DFT results

Formula; Symmetry; System; Method; Remark; Surface energy [J m⁻²]; experiment
Pd (palladium); -; (110) surface plane, d_slab = 9.6 Å; DFT (LDA); doubtful: it includes the strain energy of another functional's geometry; 2.2; Pd (fcc, Fm-3m): mean surface energy 2.1 J/m²
orthorhombic Ag2 Sr1(110) slab; Imma; d_slab = 6.0 Å; DFT-PBEsol; -; 0.9; -
CaAgP; P-62m; (10-10) surface, 18.3 Å film; SevenNet-0 (machine-learned potential); -; 0.8; -
L10 NiCu; P4/mmm; (110) surface, 7.1 Å film; EAM (force field); -; 2.7; -
Si2CGe; P3m1; (11-20) surface, 7.0 Å film; DFT-PBE; -; 0.3; -
Al2Ti; Fm-3m; (111) surface, 17.8 Å film; EAM (force field); -; 0.8; -
trigonal ordered Hg0.5Zn0.5S(11-20) slab; P3m1; d_slab = 5.9 Å; DFT-PBEsol; -; 0.3; -
FePt; R-3m; (11-20) surface, 5.4 Å film; DFT-PBEsol; -; 2.3; -